Calculated properties

Q: What does DFT (PBEsol) give for the (010) surface of SrAgBiSe3 [P21/m] (8.4 Å film)?
A: The surface energy σ is 0.52 J m⁻².

Q: What does r2SCAN meta-GGA give for Cl2Co3O10Se4 [C2/m, no. 12] (remark: doubtful)?
A: The calculated largest eigenvalue gap in the neighborhood of the Fermi level is 1.593 eV and the calculated E_gap (HOMO-LUMO) is 1.593 eV.

Q: What does r2SCAN meta-GGA give for In6Sn7 [R-3m, no. 166] (remark: doubtful: it includes the strain energy of another functional's geometry)?
A: The formation enthalpy is 0.17 eV per atom.

Q: What does HSE06+D3(BJ) give for MoNb2Se8W [Pmm2, no. 25]?
A: The formation enthalpy is -0.82 eV per atom.

Q: What does SevenNet-0 (machine-learned potential) give for the (11-20) facet of CSY2 [P63/mmc, no. 194] (5.5 Å film)?
A: The surface energy σ is 1.44 J m⁻².

Q: What does DFT (PBEsol) give for the (11-20) facet of BaGaInPd [R3m, no. 160] (8.9 Å film)?
A: The surface energy σ is 0.73 J m⁻².

Q: What does HSE06 hybrid DFT give for a neutral Cu interstitial in BaOsBiO6 [P312] (27-atom cell, from the pure elements) (remark: doubtful: it includes the strain energy of another functional's geometry)?
A: The defect formation energy is 0.66 eV.

Task: estimate the DFT-LDA result for AlAuHf [P63/mmc, no. 194].
Answer: calculated electronic band gap 0.00 eV

Task: estimate the HSE06 hybrid DFT result for P substituting for O in H2MnOCl2 [Pnma] (12.5% P).
Answer: calculated largest eigenvalue gap in the neighborhood of the Fermi level 2.755 eV, calculated E_gap (HOMO-LUMO) 2.755 eV and total spin magnetic moment of the cell 39 μB

Task: estimate the r2SCAN meta-GGA result for a neutral Ir vacancy defect (Vac(Ir)) (site 2 of 3) in Al6Ir3Rh [P3m1, no. 156] (30-atom cell, from the pure elements).
Answer: defect formation energy 1.79 eV

Task: estimate the r2SCAN+SOC result for an As-on-Bi substitution (As(Bi)) in BaBiP2Pd4 [P4/mmm, no. 123] (1 in 4).
Answer: density of states N(E) averaged over approximately EF ± 0.4 eV 0.563 states/eV per atom

Q: What does EAM (force field) give for Co2PtPd [P4/nmm]?
A: The min. optical phonon freq. at Γ (imag. as negative) is 53.48 cm-1.

Q: What does HSE06 hybrid DFT give for Ir4Rh [I4/m, no. 87]?
A: The density of states N(E) averaged over approximately EF ± 0.2 eV is 0.808 states/eV per atom.

Task: estimate the SOGGA result for an Au-on-Cu substitution (Au(Cu)) in Cu2Ga2MgSc [P-3m1, no. 164] (1 in 12).
Answer: density of states N(E) averaged over approximately EF ± 0.4 eV 0.413 states/eV per atom

Task: estimate the HSE06 hybrid DFT result for Zn substituting for Ga (5-fold site) in LaIrPtGa2 [Cmme] (1 in 12).
Answer: density of states N(E) averaged over approximately EF ± 0.4 eV 0.371 states/eV per atom

Task: estimate the TM result for B2BiFO4 [P32, no. 145] (remark: doubtful: it includes the strain energy of another functional's geometry).
Answer: formation enthalpy -2.27 eV per atom

Task: estimate the r2SCAN meta-GGA result for Hf5RhSb2 [I4/mcm, no. 140].
Answer: density of states N(E) averaged over approximately EF ± 0.4 eV 0.893 states/eV per atom

Q: What does HSEsol+SOC give for a (001) film of MgScNi (about 8 Å thick (on the ordered crystal's own axes), with In for the outermost Mg)?
A: The work function Φ is 3.81 eV.

Task: estimate the MACE-MPA-0 (machine-learned potential) result for TiTaAl4 [Cmcm] (remark: without LO-TO splitting).
Answer: highest optical phonon frequency at Γ 341 cm-1

Task: estimate the DFT (PBEsol) result for InPd4Sc2Y [R-3m, no. 166].
Answer: calculated electronic band gap 0.00 eV

Task: estimate the r2SCAN meta-GGA result for the (110) facet of Mn2SiTa [Fm-3m, no. 225] (8.2 Å film) (remark: doubtful).
Answer: work function Φ 4.56 eV

Task: estimate the LAK result for a two-dimensional (2D) nanosheet of At2Pb [R-3m, no. 166] (2 layers).
Answer: hole effective mass (harmonic mean over directions) 1.035 m_e

Task: estimate the GAM result for a neutral In-on-Mg antisite (In(Mg)) (site 1 of 2) in BaIn8Mg4 [C2/m, no. 12] (26-atom cell).
Answer: density of states N(E) averaged over approximately EF ± 0.4 eV 0.414 states/eV per atom

Q: What does r2SCAN+D3(BJ) give for a neutral Se vacancy defect (Vac(Se)) (site 2 of 4) in NbReSe8W2 [Imm2, no. 44] (24-atom cell)?
A: The calculated E_gap (HOMO-LUMO) is 0.108 eV.

Task: estimate the DFT (PBEsol) result for a neutral Sn vacancy in Au5Sn2Sb2 [C2/m] (27-atom cell).
Answer: density of states N(E) averaged over approximately EF ± 0.4 eV 0.381 states/eV per atom

Q: What does OFR2 give for a neutral Ge vacancy defect (Vac(Ge)) in Ge2NbTi2 [P4/mbm, no. 127] (40-atom cell)?
A: The density of states N(E) averaged over approximately EF ± 0.4 eV is 0.636 states/eV per atom.

Q: What does DFT (PBEsol) give for a P-on-Se substitution (P(Se)) (site 5 of 5) in Hg6SSe5 [P1, no. 1] (1 in 10)?
A: The calculated E_gap (HOMO-LUMO) is 0.000 eV.

Q: What does DFT (PBEsol) give for a Cd-on-Sb substitution (Cd(Sb)) in AmSb (americium monoantimonide) [R-3m, no. 166] (1 in 14) (remark: doubtful)?
A: The density of states N(E) averaged over approximately EF ± 0.4 eV is 2.522 states/eV per atom.

Q: What does DFT (PBEsol) give for a (100) film of SmCoGe (about 11 Å thick)?
A: The density of states N(E) averaged over approximately EF ± 0.2 eV is 3.470 states/eV per atom, the spin polarization P close to the Fermi level is 86.16 % and the largest single-site spin moment (m_max) is 5.586 μB.

Task: estimate the r2SCAN meta-GGA result for the (110) facet of CrMo3Nb4 [P4/mmm, no. 123] (11.2 Å film).
Answer: work function Φ 4.51 eV

Q: What does r2SCAN meta-GGA give for the (11-20) facet of KPtF6 (potassium hexafluoroplatinate(V)) [R-3, no. 148] (11.2 Å film)?
A: The work function Φ is 8.69 eV.

Task: estimate the r2SCAN meta-GGA result for Al3As4In3Sb2 [Cm, no. 8].
Answer: lattice parameter along the a axis 15.87 angstrom, b-axis lattice constant 4.260 angstrom and cell length c 10.21 angstrom